trigonal TaGe2 in No. 153 | LDA | density of states within about 0.4 eV of the Fermi energy 0.326 states/eV per atom
trigonal Hf2TaC3 in No. 164, neutral missing carbon atom (next to 3 Hf and 3 Ta), simulation box of 24 atoms | AM05 | density of states within about 0.4 eV of the Fermi energy 0.243 states/eV per atom
Ta2NiSe5, sheet | PBE | density of states within about 0.4 eV of the Fermi energy 0.262 states/eV per atom
NbSeTe in Cm | PBEsol | density of states within about 0.4 eV of the Fermi energy 0.423 states/eV per atom
2H-LaBr2, scandium substitutional on lanthanum, substituted fraction x = 1/8 | PBE+D3(BJ) (remark: doubtful) | density of states within about 0.4 eV of the Fermi energy 0.851 states/eV per atom
Pt3TeS3Se2 in Cm | rev-vdW-DF2 (remark: doubtful) | density of states within about 0.4 eV of the Fermi energy 0.240 states/eV per atom
tetragonal CuSn3O4 in No. 99 | vdW-DF (remark: doubtful) | density of states within about 0.4 eV of the Fermi energy 0.192 states/eV per atom
monoclinic ZrSnSe4 in No. 10, antimony substitutional on tin, biaxial strain: -3%, strain plane: (100) ({0001} in the hexagonal basis), doping level: 1 in 4 | PBE+D3(BJ) | density of states within about 0.4 eV of the Fermi energy 0.225 states/eV per atom